{"compound": "I6In2Zr", "space_group": "P21/c", "method": "r²SCAN+rVV10", "ΔE for I(s) release [eV/atom]": 1.04, "mass of iodine liberated in step 1 relative to initial sample mass [%]": 11.7}